First-principles data

NiCr₁₁S₁₆ (space group No. 12) / DFT (r2SCAN) / Ni-site Vzz -1.28 ×10²¹ V/m² / EFG asymmetry (Ni) 0.90 / magnitude of CQ(Ni) 5.03 MHz / highest nuclear quadrupole resonance frequency of nickel 2.83 MHz
V2IrPt5 (space group Amm2) / DFT (r2SCAN) / computed band gap with SOC 0.00 eV
ScCuGa₅ (space group No. 123) / DFT (r2SCAN) / nearest-neighbour Cu–Ga distance 2.50 Å / shortest Ga–Ga bond length 2.68 Å / nearest-neighbour Sc–Ga distance 2.86 Å
CaRh₂TeO₆ (space group No. 146) / DFT (r2SCAN) / nearest-neighbour Rh–O distance 2.01 Å / nearest-neighbour Te–O distance 2.09 Å / nearest-neighbour Ca–O distance 2.32 Å